At the r²SCAN+rVV10 level, SrFeSi (space group P4/nmm) shows a resistivity × MFP, worst axis of 79.7 ×10⁻¹⁶ Ω m².